First-principles data

Q: What does DFT (PBE) give for a neutral Sc antisite on the Al site (ScAl) in AlScN2 in Pmn2_1 (32 atoms/cell)?
A: The average outward displacement of the defect's nearest neighbors is 0.142 Å and the largest atomic shift in the host crystal is 0.198 Å.

Q: What does DFT (PBE) give for Sc2TiSiO7 in Cm?
A: The Θ_D (elastic) is 593.7 K.

Q: What does DFT (PBEsol) give for RuPtAl2 in Fm-3m?
A: The D(E) averaged from about 0.4 eV below to about 0.4 eV above E_F is 0.351 states/eV per atom.

Q: What does DFT (PBEsol) give for In2Ag2Te3Se in Fmm2?
A: The speed of sound (shear waves, polycrystal) is 1.527 km/s and the Θ_D (elastic) is 162.2 K.